crystal & system & functional & remark & result \\
\hline
alpha-gallium(III) nitride & complex of manganese substituting for gallium and a vacant gallium site, charge -3, spin 2, about Cs symmetry, nucleus: Ga with 4 N at 1.92 to 1.96 Å, 3.24 Å from the atom with the most spin, mean of 2 alike & PBEsol on HSE06 geometries & may be spin-contaminated & C$_Q$(⁶⁹Ga) -9.44 MHz; integrated spin magnetization in the atom's Voronoi volume 0.009 electrons \\
monoclinic gallium(III) oxide & complex of titanium substituting for gallium and a vacant gallium site, charge +1, spin 1/2, on the Ga site with 4 O at a mean 1.84 Å and the Ga site with 4 O at a mean 1.84 Å, about C2 symmetry, nucleus: Ga with 6 O at 1.91 to 2.09 Å, 4.48 Å from the atom with the most spin, mean of 2 alike & DFT-HSE06 & the ground state is unsure; may be spin-contaminated & C$_Q$(⁶⁹Ga) -14.1 MHz; nuclear quadrupole coupling asymmetry η 0.50; integrated spin magnetization in the atom's Voronoi volume 0.003 electrons; atomic s spin population ρ$_s$ (PAW sphere) 0.002 electrons; PAW-sphere p spin population of the atom 0.003 electrons \\